Computed values

Calculations on InCl (indium(I) chloride) (space group #63) with r2SCAN (remark: without LO-TO splitting) yield a highest zone-center phonon of 134 cm⁻¹.